First-principles data

r2SCAN gives SrMgSn (Pnma) an E_form of -0.67 eV per atom.

r2SCAN predicts that NaLu5C2O4 (C2/m) has an E_form of -2.37 eV per atom.